Crystal; System; Method; Remark; Result
free-standing HfO2 slab (parent phase: monoclinic P21/c, orientation: (110), cation layers: 8); replacement of 3 O by 2 N at an areal density of 1 per 38 Å² on each face; LDA on r2SCAN+rVV10 geometries; not checked against measurements; "surface energy σ (mean of both faces, relative to the crystal and free NH3 and H2O at 0 K) 3.85 J/m2; formation energy relative to bulk monoclinic P21/c and gas-phase NH3 and H2O at 0 K 1138.3 meV per cation; reaction energy per 3 O replaced by 2 N in the bare film, consuming NH3 and releasing H2O (negative if favorable) 5.043 eV; absolute electrostatic potential energy difference between the vacuum regions on either side of the slab 0.00 eV"
a free-standing (100) film of 6 cation layers cut from monoclinic (P21/c) ZrO2; with 1 H2O taken up on each face per 28 Å² cell; one-shot HSE06 on r2SCAN+rVV10 orbitals and geometries; the same calculation in r2SCAN+rVV10 missed its lab check; "surface energy σ (mean of both faces, relative to the crystal and free H2O at 0 K) 0.70 J/m2; average adsorption energy E_ads per H2O molecule, referenced to the clean slab (negative if favourable) -1.594 eV"
free-standing Hf0.5Zr0.5O2 slab (parent phase: monoclinic P21/c, orientation: (100), cation layers: 7); bare, with alternating planes of hafnium and zirconium; LDA on r2SCAN+rVV10 geometries; not checked against measurements; "surface energy σ (mean of both faces) 2.18 J/m2; excess energy over the monoclinic bulk crystal (space group P21/c) 532.4 meV per cation; absolute electrostatic potential energy difference between the vacuum regions on either side of the slab 0.19 eV"